Calculated properties

Task: estimate the B3LYP-D4/C-PCM result for In–O bond cleavage in In(OH)F(H$_{2}$O)-OIn(OH)$_{2}$(H$_{2}$O) (a cluster model of In$_{2}$O$_{3}$) by H$_{2}$O$_{2}$ in aqueous solution with the reagent's O–O bond left intact (1 M etchant, 3 more waters treated explicitly, bond from the metal to the incoming group forms first) (remark: this method missed its lab check; the metal has fewer neighbors than in many solids, so may react far more easily than its film; the metal may hold too few waters; ωB97M-V's barriers on metals are below measured ones; forms with a further bridge, which can be much lower, were left out).
Answer: Gibbs energy rise at 25 °C (between the two points that set ωB97M-V's barrier) 47.3 kJ/mol

Task: estimate the B3LYP-D4/C-PCM result for the aqueous cleavage of the In-As bond of InCl2(H2O)-AsH2 (a cluster model of InAs) by OH⁻ (3 further explicit waters, etchant at 1 mol/L, hydrolysis) (remark: this method missed its lab check; the metal has fewer neighbors than in many solids, so may react far more easily than its film; the metal may hold too few waters; ωB97M-V's barriers on metals are below measured ones).
Answer: Gibbs energy rise at 25 °C (between the two points that set ωB97M-V's barrier) 117.0 kJ/mol

Task: estimate the B3LYP-D4/C-PCM result for acidic Sc–O hydrolysis (cluster: Sc(OH)$_{2}$(H$_{2}$O)-OSc(OH)$_{2}$(H$_{2}$O), model for: Sc$_{2}$O$_{3}$, etchant: aq. H$_{3}$O⁺) (extra explicit H2O: 3, etchant: 1 mol/L, reaction type: hydrolysis) (remark: this method missed its lab check; the metal has fewer neighbors than in many solids, so may react far more easily than its film; the metal may hold too few waters; ωB97M-V's barriers on metals are below measured ones; forms with a further bridge, which can be much lower, were left out).
Answer: Gibbs energy rise at 25 °C (between the two points that set ωB97M-V's barrier) 56.4 kJ/mol

Q: What does B3LYP-D4/C-PCM give for the aqueous cleavage of the Si-O bond of Si(CH3)3-OSiH3 (a cluster model of a low-k organosilicate) by water (helped by H2PO4⁻) (direct mechanism with no adduct intermediate, 3 additional explicit waters, etchant concentration 1 mol/L) (remark: this method missed its lab check)?
A: The Gibbs energy rise at 25 °C (between the two points that set ωB97M-V's barrier) is 130.5 kJ/mol.

Task: estimate the B3LYP-D4/C-PCM result for the aqueous cleavage of the Ge-O bond of GeF3-OSiH3 (a cluster model of SiGe's oxide) by HCl (3 further explicit waters, etchant at 1 mol/L, its parts already together, associative path) (remark: this method missed its lab check).
Answer: Gibbs energy rise at 25 °C (between the two points that set ωB97M-V's barrier) 33.6 kJ/mol

Task: estimate the B3LYP-D4/C-PCM result for the wet-etch step in which HCl in water breaks the Ti-O bond of the TiO$_{2}$ cluster model Ti(OH)$_{2}$F-OTi(OH)$_{3}$ (with 3 extra waters treated explicitly, 1 mol L⁻¹ preassembled etchant, metal first coordinates the incoming group) (remark: this method missed its lab check; the metal has fewer neighbors than in many solids, so may react far more easily than its film; the metal may hold too few waters; ωB97M-V's barriers on metals are below measured ones; forms with a further bridge, which can be much lower, were left out).
Answer: Gibbs energy rise at 25 °C (between the two points that set ωB97M-V's barrier) 27.5 kJ/mol

Task: estimate the B3LYP-D4/C-PCM result for acidic Ga–O hydrolysis (cluster: Ga(OH)F(H$_{2}$O)-OGa(OH)$_{2}$(H$_{2}$O), model for: Ga$_{2}$O$_{3}$, etchant: aq. H$_{3}$O⁺) (extra explicit H2O: 3, etchant: 1 mol/L, reaction type: hydrolysis) (remark: this method missed its lab check; the metal has fewer neighbors than in many solids, so may react far more easily than its film; the metal may hold too few waters; ωB97M-V's barriers on metals are below measured ones; forms with a further bridge, which can be much lower, were left out).
Answer: Gibbs energy rise at 25 °C (between the two points that set ωB97M-V's barrier) 34.9 kJ/mol

Q: What does B3LYP-D4/C-PCM give for the Si–Ge bond-breaking step in the wet etching of SiGe (modeled by the Si(GeH$_{3}$)(OH)$_{2}$-GeH$_{3}$ cluster) by aqueous HF with acetic acid (with 3 extra water molecules treated explicitly, 1 mol L⁻¹ preassembled etchant, via an associative pathway) (remark: this method missed its lab check; ωB97M-V's barriers for Ge and SiGe are far above those from measured etch rates)?
A: The Gibbs energy rise at 25 °C (between the two points that set ωB97M-V's barrier) is 64.1 kJ/mol.

Q: What does B3LYP-D4/C-PCM give for the wet-etch step in which HF in water breaks the Si-Ge bond of the SiGe cluster model Si(OH)$_{3}$-GeH$_{3}$ (extra explicit waters: 3, etchant: 1 M, mechanism: associative) (remark: this method missed its lab check; ωB97M-V's barriers for Ge and SiGe are far above those from measured etch rates)?
A: The Gibbs energy rise at 25 °C (between the two points that set ωB97M-V's barrier) is 67.7 kJ/mol.

Task: estimate the B3LYP-D4/C-PCM result for the aqueous cleavage of the Si-O bond of Si(OH)2(O⁻)-OSiH3 (a cluster model of SiO2 in an alkali) by H3PO4 (extra explicit waters: 3, etchant: 1 M, mechanism: associative) (remark: this method missed its lab check).
Answer: Gibbs energy rise at 25 °C (between the two points that set ωB97M-V's barrier) 75.1 kJ/mol

Q: What does B3LYP-D4/C-PCM give for the GeHF$_{2}$-GeH$_{3}$ + F⁻ reaction in water (Ge-Ge cleavage, Ge cluster model) (extra explicit waters: 3, etchant: 1 M, mechanism: associative) (remark: this method missed its lab check; B3LYP-D4 and ωB97M-V disagree, so the saddle may be misplaced; ωB97M-V's barriers for Ge and SiGe are far above those from measured etch rates)?
A: The Gibbs energy rise at 25 °C (between the two points that set ωB97M-V's barrier) is 158.0 kJ/mol.

Task: estimate the B3LYP-D4/C-PCM result for the aqueous cleavage of the Si-Si bond of Si(SiH3)2(OH)-SiH3 (a cluster model of silicon) by OH⁻ (1 further explicit water, etchant at 1 mol/L, associative path) (remark: this method missed its lab check; with so few waters the separated reactants lie too high, so the etchant seems too reactive).
Answer: Gibbs energy rise at 25 °C (between the two points that set ωB97M-V's barrier) 69.4 kJ/mol

Q: What does B3LYP-D4/C-PCM give for the aqueous cleavage of the Ge-O bond of Ge(OH)3-OSiH3 (a cluster model of SiGe's oxide) by water (helped by NH3) (extra explicit waters: 3, etchant: 1 M, mechanism: associative) (remark: this method missed its lab check)?
A: The Gibbs energy rise at 25 °C (between the two points that set ωB97M-V's barrier) is 35.6 kJ/mol.

Task: estimate the B3LYP-D4/C-PCM result for the aqueous cleavage of the Zn-O bond of Zn(OH)(H2O)2-OZn(OH)(H2O)2 (a cluster model of an oxide of In, Ga, Zn or Sn, such as IGZO or ITO) by HBr (3 further explicit waters, etchant at 1 mol/L, its parts already together, a path on which the metal first binds the new group) (remark: this method missed its lab check; the metal has fewer neighbors than in many solids, so may react far more easily than its film; the metal may hold too few waters; ωB97M-V's barriers on metals are below measured ones; forms with a further bridge, which can be much lower, were left out).
Answer: Gibbs energy rise at 25 °C (between the two points that set ωB97M-V's barrier) 40.4 kJ/mol

Q: What does B3LYP-D4/C-PCM give for the aqueous cleavage of the Si-O bond of Si(OH)2-O in the ring Si(OH)2O(Si(OH)2O)3 (a cluster model of SiO2) by water (helped by H3PO4) (extra explicit waters: 3, etchant: 1 M, mechanism: associative) (remark: this method missed its lab check)?
A: The Gibbs energy rise at 25 °C (between the two points that set ωB97M-V's barrier) is 95.4 kJ/mol.

Q: What does B3LYP-D4/C-PCM give for Al–N bond cleavage in Al(OH)$_{2}$(H$_{2}$O)-NHAl(OH)$_{2}$(H$_{2}$O) (a cluster model of AlN) by HF together with H$_{3}$O⁺ in aqueous solution (with 3 extra waters treated explicitly, 1 mol L⁻¹ preassembled etchant, metal first coordinates the incoming group) (remark: this method missed its lab check; the metal has fewer neighbors than in many solids, so may react far more easily than its film; the metal may hold too few waters; ωB97M-V's barriers on metals are below measured ones; forms with a further bridge, which can be much lower, were left out)?
A: The Gibbs energy rise at 25 °C (between the two points that set ωB97M-V's barrier) is 71.5 kJ/mol.